First-principles data

## monoclinic Sr₂CaNbO₆ in P2₁/c
HSE06 results
sizes of the largest moments within atomic spheres (O): 0.26 μB